Calculated properties

r2SCAN run on Ti4InPbN2 (space group P-6m2), lattice fixed to that of Ti4InGeN2 finished: mean nearest-neighbour distance = 2.270 Å, average of the 12 shortest interatomic distances from the Pb site = 2.967 Å
PBEsol run on FeNiP (space group P-62m), lattice fixed to that of FeNiAs finished: mean nearest-neighbour distance = 2.281 Å, average of the 9 shortest interatomic distances from the P site = 2.401 Å
PBEsol run on AlGa2N3 (space group Cmc21), lattice fixed to that of AlIn2N3 finished: mean nearest-neighbour distance = 2.040 Å, average of the 4 shortest interatomic distances from the Ga site = 2.089 Å
r2SCAN+D3(BJ) run on 1T''-vanadium ditelluride, +3.6% shear, axes [100] and [010] finished: mean nearest-neighbour distance = 2.610 Å, minimum distance from V to its nearest neighbors = 2.540 Å, maximum distance from V to its first-shell neighbors = 2.783 Å
PBEsol run on Ba2LuWO6 (space group C2/m), lattice fixed to that of Ca2LuWO6 finished: mean nearest-neighbour distance = 2.088 Å, average of the 5 shortest interatomic distances from the Ba site = 2.750 Å
r2SCAN run on TiPtSn (space group P63/mmc), lattice fixed to that of TiPtAl finished: mean nearest-neighbour distance = 2.603 Å, average of the 11 shortest interatomic distances from the Sn site = 2.762 Å
PBEsol run on Cu6InSn2 (space group C2/m), on the lattice of Au6InSn2 finished: mean nearest-neighbour distance = 2.567 Å, avg. 1NN shell distance (Cu site) = 2.846 Å
HSE06 run on NaBaCoH6 (space group F-43m), +3.38% shear, axes [110] and [001] finished: mean nearest-neighbour distance = 1.789 Å, minimum distance from Co to its nearest neighbors = 1.546 Å, maximum distance from Co to its first-shell neighbors = 1.549 Å
r2SCAN run on BaZn2Si2O7 (space group Cmcm), +3% shear, axes [100] and [001] finished: mean nearest-neighbour distance = 1.761 Å, minimum distance from Zn to its nearest neighbors = 1.944 Å, maximum distance from Zn to its first-shell neighbors = 1.988 Å
r2SCAN run on CdPt5Pd2 (space group I4/mmm), +3.6% shear strain between [001] and [100] finished: mean nearest-neighbour distance = 2.733 Å, minimum distance from Pd to its nearest neighbors = 2.707 Å, maximum distance from Pd to its first-shell neighbors = 2.865 Å
r2SCAN run on Sc2InSe (space group R-3m), uniaxial ε_[11-20] = +3%, ε_⊥ = 0 finished: mean nearest-neighbour distance = 2.780 Å, minimum distance from In to its nearest neighbors = 3.033 Å, maximum distance from In to its first-shell neighbors = 3.067 Å
r2SCAN run on ZrPd7Pt (space group Imm2), lattice fixed to that of WPd7Pt finished: mean nearest-neighbour distance = 2.752 Å, average of the 12 shortest interatomic distances from the Zr site = 2.764 Å